* (100)-oriented tetragonal Nb<sub>3</sub>Ge surface in P4<sub>2</sub>/n: r²SCAN surface formation energy 2.30 J/m^2
* (110)-oriented monoclinic RuZnO<sub>4</sub> surface in P2/c: r²SCAN surface formation energy 0.66 J/m^2
* Pb2Re2O9 in C2/c, (001) surface: r²SCAN surface formation energy 0.11 J/m^2
* (041)-oriented orthorhombic AuK<sub>4</sub>O surface in Cmcm: r²SCAN+rVV10 surface formation energy 0.24 J/m^2
* (0001)-oriented trigonal Rh<sub>3</sub>BiS<sub>6</sub> surface in P-31c: r²SCAN surface formation energy 0.39 J/m^2
* (101)-oriented tetragonal CuBaSbF surface in P4/nmm: r²SCAN+rVV10 surface formation energy 0.65 J/m^2
* Zn6Sn3P8 in P-4m2, (210) surface: r²SCAN surface formation energy 0.68 J/m^2
* (0001)-oriented trigonal CdMg<sub>2</sub>As<sub>2</sub> surface in P-3m1: r²SCAN+rVV10 surface formation energy 0.57 J/m^2